According to DFT-LDA, zinc-site boron in Cs3ZnH5 in I4/mcm (site fraction 1/4) has a calculated largest gap near EF of 2.289 eV and a calculated HOMO-LUMO gap of 0.000 eV.

According to DFT-LDA, a neutral thallium self-interstitial in pseudo-hollandite TlCr5Se8 (28-site supercell, all Δμ = 0 relative to the elemental phases) (remark: doubtful: it includes the strain energy of another functional's geometry) has an E_f of 0.02 eV.

At the mBEEF level, a neutral vacant arsenic site in YScAsSe in R3m (28-site supercell, all Δμ = 0 relative to the elemental phases) (remark: doubtful: it includes the strain energy of another functional's geometry) shows an E_f of 3.82 eV.

At the MS1 level, a neutral P vacancy (site 4 of 4) in In2GaBP4 in Pm (32-atom cell, from the pure elements) (remark: doubtful: it includes the strain energy of another functional's geometry) shows an E_f of 1.61 eV.